First-principles data

GGA-PBEsol run on Sc8Te [P-62m], neutral scandium vacancy (13-fold site), 27-atom supercell finished: DOS near EF (about ±0.4 eV) = 1.283 states/eV per atom
GGA-PBEsol run on AuAl [Pnma], (0 1 0) facet, 7.0 Å thick layer finished: surface energy per unit area = 1.26 J m-2